Computed values

Within PBE, the (11-20) surface of LN-type O3SnZn (8.0 Å thick layer) is found to have an ionization potential of 6.93 eV.